Task: estimate the rev-vdW-DF2 result for the reaction AlH(N(CH3)2)* → AlH* + N(CH3)2* on Al/Cu-terminated η2-CuAl(001) (axes b < c < a).
Answer: transition-state Al–N bond length for the bond being broken 3.20 angstrom, imaginary frequency of the transition state (magnitude, rigid slab) 40 1/cm, Bader charge on the adsorbate in the transition state (net) -0.98 e and zero-point energy correction to the forward activation energy -0.04 eV

Task: estimate the rev-vdW-DF2 result for the surface step AlH2(N(CH3)2)* → AlH2* + N(CH3)2* on the Al/Ru-terminated RuAl(110) surface.
Answer: transition-state Al–N bond length for the bond being broken 2.31 angstrom, imaginary frequency of the transition state (magnitude, rigid slab) 121 1/cm, Bader charge on the adsorbate in the transition state (net) 0.14 e and zero-point energy correction to the forward activation energy -0.03 eV

Q: What does rev-vdW-DF2 give for the reaction Al(iPr-amd)I* → AlI* + iPr-amd* on Al-terminated Ni2Al3(10-11) (iPr-amd: N,N'-diisopropylacetamidinate)?
A: The transition-state Al–N bond length for the bond being broken is 2.79 angstrom, the imaginary frequency of the transition state (magnitude, rigid slab) is 88 1/cm, the Bader charge on the adsorbate in the transition state (net) is -1.48 e and the zero-point energy correction to the forward activation energy is 0.02 eV.